First-principles data

At the r²SCAN+rVV10 level, Al (100)/BaSrTi2O6 (110) [perovskite (100)] (remark: this method failed a lab check: work of separation) shows a work of separation (WoS) of 1.75 J m-2.

According to r²SCAN+rVV10, B3CrTi in Cmcm, no. 63 (partner: Cu(001)) has an interfacial adhesion work W_adh with Cu(001) at the r²SCAN+rVV10 level of 3.32 J m-2.

At the r²SCAN+rVV10 level, KF (100)/Sr3P2O8 (01-12) shows a work of separation (WoS) of 0.581 J m-2, a shortest interfacial contact distance of 2.40 Å and an interfacial dipole energy of -1.21 eV.

At the r²SCAN+rVV10 level, NbB (010)/MgO (100) shows a shortest interfacial contact distance of 2.44 Å and an interfacial dipole energy of 2.11 eV.

According to r²SCAN+rVV10, Ta4CN in P21/c has a ΔEf of -0.88 eV atom⁻¹.

According to r²SCAN+rVV10, LuNbO4 (010)/Bi2GeTe4 (0001) has a work of separation (WoS) of 0.313 J m-2, a shortest interfacial contact distance of 3.20 Å and an interfacial dipole energy of 0.238 eV.

At the DFT (r2SCAN) level, O12PbTa2TiY2 in P-1, no. 2 (partner: Ag(111)) shows an adhesion work on the Ag(111) surface (r2SCAN meta-GGA) of 1.04 J m-2.

According to r²SCAN+rVV10, Au (110)/LaRhO3 (001) has a shortest interfacial contact distance of 2.09 Å and an interfacial dipole energy of 0.472 eV.

According to r²SCAN+rVV10 with HSE06 band edges, CaF2 (111) grown on LiBr (100) has a band offset VBM(CaF2) − VBM(LiBr) of -3.49 eV and a band offset CBM(CaF2) − CBM(LiBr) of -0.131 eV.

At the r²SCAN+rVV10 level, MgO (100)/Gd2O3 (110) shows a work of separation (WoS) of 1.03 J m-2, a shortest interfacial contact distance of 2.11 Å and an interfacial dipole energy of 0.352 eV.

According to r²SCAN+rVV10 with HSE06 band edges, 1L-SnS/Ti2CCl2 (remark: this method failed a lab check: a barrier's change between two contacts, against spectra) has an n-type Schottky barrier height of 1.75 eV and a p-type Schottky barrier height of 0.383 eV.

According to r²SCAN+rVV10, TmMg (111)/CdF2 (111), fit 3 (remark: this method failed a lab check: work of separation) has a work of separation (WoS) of 3.61 J m-2.

At the r²SCAN+rVV10 level, Ni (111) on a BeO (11−20) substrate shows an equilibrium interfacial distance d0 of 2.08 Å.

According to r²SCAN+rVV10 with HSE06 band edges, monolayer TiS3 on VS2 (remark: this method failed a lab check: a barrier's change between two contacts, against spectra) has an n-type Schottky barrier height of 0.830 eV and a p-type Schottky barrier height of 0.285 eV.

At the r²SCAN+rVV10 level, P63mc ZnO(10-10) on I41/amd YVO4(110) shows a work of separation (WoS) of 1.04 J m-2, a shortest interfacial contact distance of 2.06 Å and an interfacial dipole energy of -0.614 eV.

According to DD-r²SCANH with spin-orbit coupling, HfO4Pb in I41/a, no. 88 has a smallest vertical gap relative to the band gap Eg, both from DD-r2SCANH of 0.00 eV.

According to r²SCAN+rVV10, Pm-3m BaSnO3(100) on P42/ncm AuBr(001) has a work of separation (WoS) of 0.376 J m-2, a shortest interfacial contact distance of 2.80 Å and an interfacial dipole energy of -1.14 eV.

At the r²SCAN+rVV10 level, Mg2GeO4 (111)/ScAlN2 (100) [wurtzite (11-20)] shows a work of separation (WoS) of 2.92 J m-2, a shortest interfacial contact distance of 1.76 Å and an interfacial dipole energy of 0.883 eV.

According to r²SCAN+rVV10 with HSE06 band edges, NiGe (001)/CaO (100) (remark: this method failed a lab check: a barrier's change between two metals on one substrate) has an n-type Schottky barrier height of 2.29 eV and a p-type Schottky barrier height of 3.02 eV.

According to DFT-PBEsol, CaCu2O4 in I41/a, no. 88 has a cell volume per atom of 10.8 Å3/atom.

At the r²SCAN+rVV10 level, GaS (0001)/In6WO12 (0001) shows a work of separation (WoS) of 0.381 J m-2, a shortest interfacial contact distance of 3.02 Å and an interfacial dipole energy of -0.540 eV.

At the r²SCAN+rVV10 level, SrF2 (110)/Li3NbO4 (110) shows a work of separation (WoS) of 0.812 J m-2, a shortest interfacial contact distance of 1.86 Å and an interfacial dipole energy of -1.61 eV.

At the r²SCAN+rVV10 level, Fm-3m NaF(100) on Fm-3m BaTe(100) shows a work of separation (WoS) of 0.319 J m-2, a shortest interfacial contact distance of 2.89 Å and an interfacial dipole energy of -1.16 eV.

At the r²SCAN+rVV10 with HSE06 band edges level, TaC (100)/CaO (100), fit 2 (remark: this method failed a lab check: a barrier's change between two metals on one substrate) shows an n-type Schottky barrier height of 2.34 eV and a p-type Schottky barrier height of 2.97 eV.